First-principles data

According to optB88-vdW//r2SCAN+rVV10, the reaction RuCp2 → C10H9Ru* + H* (by C-H scission; RuCp2 = bis(cyclopentadienyl)ruthenium) at a full inhibitor layer of 3-hexyne (bound by hexyne → C6H9* + ½ H2; 2.7 per nm²) on bare Cu(111) (1.48 nm² cell) (remark: not checked against measurements; the inhibitors move aside, over an unknown barrier) has a reaction energy (from the separated reactants to the adsorbed products) of 0.60 eV.
According to rev-vdW-DF2, the reaction Al(hfac)Cl* → Al(hfac)* + Cl* on Al-terminated θ-CuAl2(001) (hfac: hexafluoroacetylacetonate) (remark: this method puts whole depositions too far uphill) has a reaction energy (each species adsorbed separately) of 0.71 eV.
At the RPBE//rev-vdW-DF2 level, the reaction Ru(dmbd)(CO)2* → Ru(CO)2* + dmbd* on Al-terminated RuAl(100) (dmbd: 2,3-dimethylbutadiene) (remark: this method puts whole depositions too far uphill) shows a reaction energy (each species adsorbed separately) of -0.93 eV.
At the rev-vdW-DF2 on r2SCAN+rVV10 geometries level, the reaction Si-H + HF → Si-F + H2 of one molecule with one Si-H bond in hydrogenated amorphous SiC with 42 atomic percent hydrogen (simulated as Si$_{40}$C$_{44}$H$_{60}$) (a single 1.49 Å bond taken as typical, Si under attack has 2 Si–H and 2 Si–C bonds, leaving H is bonded to 1 Si) (remark: the same calculation in r2SCAN+rVV10 missed its lab check on reaction energies; the glass is a bond-switching model) shows a reaction energy (from the free gas and the empty glass, with the by-product removed to the gas, negative if favourable) of -1.21 eV.
According to r2SCAN+rVV10//rev-vdW-DF2, CH$_{3}$CH* → CH$_{3}$* + CH* on Ni-terminated δ-Ni$_{2}$Si(100) (lattice parameters b < a < c) (remark: not checked against measurements) has a reaction energy (each species adsorbed separately) of 0.15 eV.
According to rev-vdW-DF2//r2SCAN+rVV10, the reaction Cl* + H* → HCl(g) (recombinative desorption) at the two atoms of one dimer (Ge-Cl and Si-H) on otherwise unpassivated Ge(001)-(2×1) (lateral cell area of 2.56 nm²) (remark: not checked against measurements) has a reaction energy (to the separated products) of 1.95 eV, a reaction energy (to the adsorbed products, before desorption) of 1.79 eV and a desorption energy of the gaseous product of 0.17 eV.
According to rev-vdW-DF2, bond scission in CHCHCHCCH* to give CHCHCHC* and CH* on NiSi(010) with a mixed Ni–Si termination (axis convention b < a < c) (remark: not checked against measurements; the surface itself rearranges) has a reaction energy (each species adsorbed separately) of -0.44 eV.
According to RPBE//rev-vdW-DF2, the reaction of adsorbed PtCl₂(CO)₂ with adsorbed SiH₃ to give adsorbed PtCl(CO)₂ and SiH₃Cl on silicon-terminated PtSi(011) (lattice constants b < a < c) (remark: this method puts whole depositions too far uphill; a pose with a barely broken bond is lower; a bond is so stretched that an adsorbate may be little more than its pieces) has a reaction energy (each species adsorbed separately) of -0.31 eV.
At the rev-vdW-DF2 level, SiBrI$_{2}$* → SiBrI* + I* on the Si-terminated TaSi$_{2}$(10-12) surface (remark: not checked against measurements; the surface itself rearranges) shows a reaction energy (each species adsorbed separately) of -0.43 eV.
According to RPBE//rev-vdW-DF2, the reaction Ru(cymene)(chd)* → Ru(cymene)* + chd* on Ru(0001) (chd: 1,3-cyclohexadiene, cymene: p-cymene) (remark: this method puts whole depositions too far uphill) has a reaction energy (each species adsorbed separately) of -2.46 eV.
According to r2SCAN+rVV10, the reaction Si-O + HCl → Si-Cl + H-O of one molecule with one Si-O bond in porous OSG low-k dielectric (SiCOH) with Si:CH3 = 3:2 (represented by Si$_{27}$C$_{18}$O$_{45}$H$_{54}$) (for one 1.64 Å Si–O bond selected for low transition-state energy, attacked Si coordinated by 3 O and 1 C, leaving O by 2 Si, Si–O–Si angle 133°) (remark: this method missed its lab check on reaction energies; the glass is a bond-switching model) has a reaction energy (from the free gas and the empty glass, negative if favourable) of 0.04 eV.
According to optB88-vdW//r2SCAN+rVV10, the reaction Mo(NMe2)3* + H2 → MoH(NMe2)2* + HNMe2 on amorphous SiO$_{2}$ surface with 4.1 OH groups per nm² after tetrakis(dimethylamido)molybdenum reacts with O-H* to form O-Mo(NMe2)3* and release dimethylamine (slab cell with a surface area of 1.45 nm²) (remark: not checked against measurements; one patch of a glass that a learned potential made; the slab has a lower form) has a reaction energy (from the separated reactants to the adsorbed products) of 0.27 eV.
According to r2SCAN+rVV10//rev-vdW-DF2, the formation of Hhfac* and NH$_{2}$* from hfac* and NH$_{3}$* on Rh(211) (Hhfac: hexafluoroacetylacetone (enol), hfac: hexafluoroacetylacetonate) (remark: not checked against measurements; the slab's lower magnetic state isn't used) has a reaction energy (each species adsorbed separately) of -0.17 eV.
According to rev-vdW-DF2//r2SCAN+rVV10, the reaction O-H* + MoO2(acac)2 → O-MoO2(acac)* + Hacac (MoO2(acac)2 = bis(acetylacetonato)dioxomolybdenum) on amorphous WO3 with 4.1 OH per nm² (a model of tungsten's native oxide) (1.46 nm² cell) (remark: not checked against measurements; one patch of a glass that a learned potential made) has a reaction energy (from the separated reactants to the separated products) of -0.76 eV.
At the optB88-vdW//rev-vdW-DF2 level, the reaction Al(CH3CH(CH2)CH3)3* + ScCp2Cl* → Al(CH3CH(CH2)CH3)3Cl* + ScCp2* on Al/Sc-terminated Al3Sc(111) (remark: this method puts whole depositions too far uphill) shows a reaction energy (each species adsorbed separately) of 0.40 eV.
At the r2SCAN+rVV10 level, the reaction Ru(tmm)(CO)3 → Ru(tmm)(CO)2* + CO (Ru(tmm)(CO)3 = tricarbonyl(trimethylenemethane)ruthenium) on amorphous Si3N4 with 4.3 F and 4.3 NH per nm² (1.16 nm² cell) (remark: not checked against measurements; its edge-sharing tetrahedra may be unusually reactive; one patch of a glass that a learned potential made; the slab has a lower form) shows a reaction energy (from the separated reactants to the adsorbed products) of 0.73 eV, a reaction energy (from the separated reactants to the separated products) of 0.90 eV and a desorption energy of the gaseous product of 0.17 eV.